First-principles data

formula	method	remark	transition level above valence band (+1/0) [eV]	transition level below conduction band (+1/0) [eV]	transition level relative to the vacuum level (+1/0) [eV]	transition level above valence band (0/-1) [eV]	transition level below conduction band (0/-1) [eV]	transition level relative to the vacuum level (0/-1) [eV]
adjacent top–bottom S vacancy pair in free-standing monolayer 1T-PtS2	r2SCAN+rVV10 with spin–orbit coupling	such values missed their lab check	0.23	1.79	-6.37	1.61	0.40	-4.98